First-principles data

1. Sr3Pd2Ag7 in R-3m: r2SCAN meta-GGA reflectivity for light of wavelength 450 nm 50 %, reflectivity for light of wavelength 550 nm 52 %, reflectivity for light of wavelength 633 nm 66 %, reflectivity for light of wavelength 650 nm 69 %
2. Ba3Mg4Si4 in Immm, no. 71: r2SCAN meta-GGA dNN(Si–Si) 2.47 Å, Mg–Si nearest-neighbor distance 2.82 Å, Ba–Si nearest-neighbor distance 3.34 Å
3. Sr2Zn4Sn3Bi in P-4m2: r2SCAN meta-GGA intraband plasma frequency 4.62 eV, √⟨v_F²⟩ 9.82 ×10⁵ m/s, λ × ρ0 24.9 ×10⁻¹⁶ Ω m², minimum plasma frequency 1.30 eV, largest principal plasma frequency 5.58 eV, ρλ product along the best axis 17.4 ×10⁻¹⁶ Ω m²
4. RbKNaBP2 in C2/m, no. 12: r2SCAN+rVV10 V/N 27.4 Å³ per atom
5. CrMn2Fe in P4/mmm, no. 123: r2SCAN meta-GGA total magnetic moment per atom 1.00 μB per atom
6. YNi2Zn4 in P42/mnm, no. 136: r2SCAN meta-GGA average Bader charge of Y 1.69 e, average Bader charge of Ni -0.73 e, average Bader charge of Zn -0.06 e
7. YPtAl6 in P4/mmm, no. 123: r2SCAN meta-GGA shear modulus of elasticity 53.1 GPa, modulus of elasticity 135 GPa, Poisson's ratio (μ) 0.27, calculated density 4.92 g/cm^3, bulk modulus under hydrostatic loading 98.8 GPa, A^U 0.23
8. CaAg2Al2 in I4/mmm: r2SCAN meta-GGA (remark: metallic, and in good metals electrons carry most of the heat) ratio of bulk to shear moduli (K/G) 3.28, longitudinal elastic wave velocity (vl) 4.42 km s⁻¹, shear wave velocity 2.06 km s⁻¹, Debye velocity 2.32 km s⁻¹, Debye temperature TD 251 K, minimum lattice contribution to the thermal conductivity 0.63 W/m-K
9. LaNbRuGe2 in I-4m2: r2SCAN meta-GGA resistivity × MFP, worst axis 20.7 ×10⁻¹⁶ Ω m²
10. Hf2ZrNi3PdAs4 in Pm, no. 6: r2SCAN meta-GGA Hf 5d projected DOS at the Fermi level (states/eV per Hf atom) 0.16, Zr 4d projected DOS at the Fermi level (states/eV per Zr atom) 0.20, Ni 3d projected DOS at the Fermi level (states/eV per Ni atom) 0.14, Pd 4d projected DOS at the Fermi level (states/eV per Pd atom) 0.057, As 4s projected DOS at the Fermi level (states/eV per As atom) 0.004, As 4p projected DOS at the Fermi level (states/eV per As atom) 0.059
11. Ta2Ga in I4/mcm, no. 140: r2SCAN meta-GGA bare Drude plasma energy 3.98 eV, lowest bare plasma energy over all polarisations 3.26 eV, first (lowest) plasmon energy 19.50 eV, αs (opaque sample) 46 %, luminous transmittance of a 10 nm thick film 20 %, spectral width of the indefinite-permittivity range 0.00 eV
12. Tl2PuI4Br2 in P-1, no. 2: r2SCAN+U total magnetic moment per atom 0.00 μB per atom
13. ScHfZrIn in P4/nmm: r2SCAN meta-GGA relative change in magnetic moment per unit volumetric strain, (dM/M)/(dV/V) 4.36, bulk modulus under hydrostatic loading 87.3 GPa
14. Ir3Zn8 in C2/m: r2SCAN meta-GGA ⟨V_Bader⟩(Ir) 19.4 Å^3, ⟨V_Bader⟩(Zn) 11.4 Å^3
15. NaCuMnSe2 in P3m1, no. 156: r2SCAN meta-GGA V/N 20.8 Å³ per atom
16. RbKFeCl4 in P21, no. 4: r2SCAN+U+rVV10 Fe–Cl nearest-neighbor distance 2.30 Å, K–Cl nearest-neighbor distance 3.14 Å, Rb–Cl nearest-neighbor distance 3.27 Å